Calculated properties

r2SCAN gives TiAl3 (I4/mmm) (D022 structure, in tension along [100], other stresses relaxed) (remark: not checked against measurements) an engineering strain at the peak of the tensile stress–strain curve of 12.5 %.